Hf3TiN4 [R-3m]; r2SCAN+rVV10; r2SCAN+rVV10 work of adhesion W<sub>ad</sub> with Zn(0001): 1.46 J/m^2; γ<sub>int</sub> with Zn(0001) (r²SCAN+rVV10): 1.03 J/m^2; wetting ratio with the zinc (0001) surface calculated using r2SCAN with the rVV10 van der Waals correction: 1.226
Mn<sub>4</sub>FeCo<sub>3</sub> [Immm]; r2SCAN+rVV10; r2SCAN+rVV10 work of adhesion W<sub>ad</sub> with Zn(0001): 3.33 J/m^2; wetting ratio with the zinc (0001) surface calculated using r2SCAN with the rVV10 van der Waals correction: 2.795
Ta<sub>5</sub>Sb<sub>4</sub> [I4/m]; r2SCAN+rVV10; r2SCAN+rVV10 work of adhesion W<sub>ad</sub> with Zn(0001): 1.01 J/m^2; γ<sub>int</sub> with Zn(0001) (r²SCAN+rVV10): 0.60 J/m^2; wetting ratio with the zinc (0001) surface calculated using r2SCAN with the rVV10 van der Waals correction: 0.851
V<sub>6</sub>Ga<sub>2</sub>H [I4/mmm]; r2SCAN+rVV10; r2SCAN+rVV10 work of adhesion W<sub>ad</sub> with Zn(0001): 3.32 J/m^2